First-principles data

ZnGeN2 [Pca21], (110) surface
functional: r²SCAN
surface energy σ: 1.84 J m-2